First-principles data

compound & case & method & mean Z* of N normal to the c axis [e] & mean c-axis Born effective charge of N [e] \\
\hline
Mg and Ti co-doped wurtzite GaN (12.5% and 12.5% of cation sites, respectively) & stress-free, Ga₃₆Mg₆Ti₆N₄₈ SQS supercell, one configuration & r2SCAN+rVV10 & -2.69 & -2.86 \\
wurtzite GaN with Be on 25% of the cation sites and Sn on 25% of the cation sites & stress-free, one quasi-random Ga24Be12Sn12N48 cell & r2SCAN+rVV10 & -2.61 & -2.78 \\
Zn and Hf co-doped wurtzite AlN (16.7% and 16.7% of cation sites, respectively) & (0001) growth plane, 0% biaxial strain, disorder represented by a single quasi-random Al₃₂Zn₈Hf₈N₄₈ supercell & r2SCAN+rVV10 & -2.66 & -2.85 \\
wurtzite Al0.67Sc0.33N with B on 8.33% of the cation sites & (0001) film at +2% biaxial strain, one quasi-random Al28Sc16B4N48 cell & r2SCAN+rVV10 & -2.77 & -3.01 \\